Simulation summary

[DFT-LDA] Ru2SnSeS2 (010) (Pc, No. 7), 18.1 Å thick (remark: doubtful: it includes the strain energy of another functional's geometry): surface formation energy = 1.3 J m-2